Simulation summary

Sr2CN2Cl2 (P-3m1) / GGA-PBEsol / lowest zone-centre optic mode frequency (negative when imaginary): 21.60 1/cm
C2H6N10S2 (P-1), at 4.5 GPa / HSE06+D3(BJ) (remark: doubtful: the cell isn't fully relaxed) / lowest zone-centre optic mode frequency (negative when imaginary): 116.6 1/cm
antimony dioxide (C2/c), on the lattice of BiO2 / GGA-PBEsol / lowest zone-centre optic mode frequency (negative when imaginary): 48.90 1/cm / mean clamped-ion dielectric constant: 5.796 / zero-frequency electronic refractive index (directional average): 2.407 [experiment: unstrained SbO2 (phase not stated): refractive index = 2 (at 589 nm, 298 K)]
La2Pt4GaAl3 (P-4m2) / r²SCAN / lowest zone-centre optic mode frequency (negative when imaginary): 56.82 1/cm
Pt6Mn5Cu (C2/m) / GGA-PBEsol (remark: not the ground state) / lowest zone-centre optic mode frequency (negative when imaginary): 62.45 1/cm
RuNiSi (P4/nmm) / PET-OMat-S (machine-learned potential) / lowest zone-centre optic mode frequency (negative when imaginary): 135.6 1/cm
FePtAl2 (P4/mmm) / DFT-LDA / lowest zone-centre optic mode frequency (negative when imaginary): 137.3 1/cm
ZnHg5S2Te4 (P3m1) / GGA-PBEsol / lowest zone-centre optic mode frequency (negative when imaginary): 15.40 1/cm